First-principles data

Formula	Symmetry	Functional	Result
C7H6INO4S	P21/c	r2SCAN+rVV10	number of electrons in occupied 2p states per C atom 2.7; carbon 2p band centre (filled states only, valence band top at zero) -4.66 eV; number of electrons in occupied 1s states per H atom 0.6; hydrogen 1s band centre (filled states only, valence band top at zero) -5.98 eV; number of electrons in occupied 2p states per O atom 4.8; oxygen 2p band centre (filled states only, valence band top at zero) -3.86 eV
Ta4VMo5	P4/mmm	r²SCAN	number of electrons in occupied 5d states per Ta atom 3.9; occupied Ta 5d band center relative to the Fermi level -2.10 eV; number of electrons in occupied 3d states per V atom 3.8; occupied V 3d band center relative to the Fermi level -1.43 eV; number of electrons in occupied 4d states per Mo atom 5.3; occupied Mo 4d band center relative to the Fermi level -2.00 eV
CaIn6	P4/nbm	r²SCAN	number of electrons in occupied 5s states per In atom 1.2; occupied In 5s band center relative to the Fermi level -5.34 eV; number of electrons in occupied 5p states per In atom 2.1; occupied In 5p band center relative to the Fermi level -3.01 eV
NaCaVO4	Cmcm	r²SCAN	number of electrons in occupied 3d states per V atom 3.0; vanadium 3d band centre (filled states only, valence band top at zero) -2.83 eV; number of electrons in occupied 2p states per O atom 5.0; oxygen 2p band centre (filled states only, valence band top at zero) -1.72 eV
SrRh2GeAs	I4mm	r²SCAN	number of electrons in occupied 4d states per Rh atom 8.4; occupied Rh 4d band center relative to the Fermi level -3.19 eV; number of electrons in occupied 4s states per Ge atom 1.5; occupied Ge 4s band center relative to the Fermi level -9.31 eV; number of electrons in occupied 4p states per Ge atom 2.9; occupied Ge 4p band center relative to the Fermi level -3.82 eV
La3Cu4In2	C2/m	r²SCAN	number of electrons in occupied 5d states per La atom 2.2; occupied La 5d band center relative to the Fermi level -1.94 eV; number of electrons in occupied 4f states per La atom 0.1; occupied La 4f band center relative to the Fermi level -1.62 eV; number of electrons in occupied 3d states per Cu atom 9.7; occupied Cu 3d band center relative to the Fermi level -3.17 eV
LaMgCuSi2	I-4m2	r²SCAN	number of electrons in occupied 5d states per La atom 2.4; occupied La 5d band center relative to the Fermi level -2.89 eV; number of electrons in occupied 4f states per La atom 0.2; occupied La 4f band center relative to the Fermi level -1.87 eV; number of electrons in occupied 3d states per Cu atom 9.7; occupied Cu 3d band center relative to the Fermi level -3.56 eV
MgMnO(PO4)	Cc	r2SCAN+U	number of electrons in occupied 3d states per Mn atom 4.9; manganese 3d band centre (filled states only, valence band top at zero) -3.45 eV; number of electrons in occupied 3p states per P atom 1.0; phosphorus 3p band centre (filled states only, valence band top at zero) -6.34 eV; number of electrons in occupied 2p states per O atom 5.1; oxygen 2p band centre (filled states only, valence band top at zero) -3.83 eV
Sn2BiTe	I41/amd	r2SCAN+rVV10	number of electrons in occupied 5s states per Sn atom 1.7; occupied Sn 5s band center relative to the Fermi level -6.60 eV; number of electrons in occupied 5p states per Sn atom 2.2; number of electrons in occupied 6s states per Bi atom 1.8; occupied Bi 6s band center relative to the Fermi level -10.88 eV; number of electrons in occupied 6p states per Bi atom 3.2
BaIn2P2	P2/m	r2SCAN+rVV10	number of electrons in occupied 5p states per Ba atom 6.0; barium 5p band centre (filled states only, valence band top at zero) -13.61 eV; number of electrons in occupied 5s states per In atom 1.1; indium 5s band centre (filled states only, valence band top at zero) -5.86 eV; number of electrons in occupied 5p states per In atom 1.8; number of electrons in occupied 3p states per P atom 4.2
Nb2RhSe6	C2/m	r2SCAN+rVV10	number of electrons in occupied 4d states per Rh atom 8.1; occupied Rh 4d band center relative to the Fermi level -2.09 eV; number of electrons in occupied 4d states per Nb atom 4.0; number of electrons in occupied 4p states per Se atom 4.3; occupied Se 4p band center relative to the Fermi level -2.98 eV
SrAcAl3O7	Cmm2	r²SCAN	number of electrons in occupied 3p states per Al atom 0.7; aluminum 3p band centre (filled states only, valence band top at zero) -2.83 eV; number of electrons in occupied 6d states per Ac atom 1.0; actinium 6d band centre (filled states only, valence band top at zero) -2.10 eV; number of electrons in occupied 5f states per Ac atom 0.4; actinium 5f band centre (filled states only, valence band top at zero) -1.73 eV
MgTi4Te8	R-3m	r2SCAN+rVV10	number of electrons in occupied 3d states per Ti atom 2.8; occupied Ti 3d band center relative to the Fermi level -2.30 eV; number of electrons in occupied 5s states per Te atom 1.8; occupied Te 5s band center relative to the Fermi level -11.42 eV; number of electrons in occupied 5p states per Te atom 4.5; occupied Te 5p band center relative to the Fermi level -3.03 eV
Pd3Te4	R-3m	r2SCAN+rVV10	number of electrons in occupied 4d states per Pd atom 9.2; occupied Pd 4d band center relative to the Fermi level -3.44 eV; number of electrons in occupied 5s states per Te atom 1.9; occupied Te 5s band center relative to the Fermi level -11.60 eV; number of electrons in occupied 5p states per Te atom 4.1; occupied Te 5p band center relative to the Fermi level -3.39 eV
Sc5Al2Sb	I4/mcm	r²SCAN	number of electrons in occupied 3d states per Sc atom 1.9; occupied Sc 3d band center relative to the Fermi level -1.49 eV; number of electrons in occupied 3p states per Al atom 2.7; occupied Al 3p band center relative to the Fermi level -1.99 eV; number of electrons in occupied 5s states per Sb atom 1.6; occupied Sb 5s band center relative to the Fermi level -10.26 eV
BiTe2Br4	P-1	r2SCAN+rVV10	number of electrons in occupied 6s states per Bi atom 2.0; bismuth 6s band centre (filled states only, valence band top at zero) -9.54 eV; number of electrons in occupied 6p states per Bi atom 2.0; number of electrons in occupied 5s states per Te atom 1.9; tellurium 5s band centre (filled states only, valence band top at zero) -10.59 eV; number of electrons in occupied 5p states per Te atom 3.7